Calculated properties

Within r2SCAN, V4Mo5 (C2/m) is found to have an avg. distance from Mo to its 8 NNs of 2.660 Å.

Nb2Mo2WAl (Cm, #8) was studied in r2SCAN, where its avg. distance from Mo to its 8 NNs equals 2.749 Å and its avg. distance from Nb to its 8 NNs equals 2.794 Å.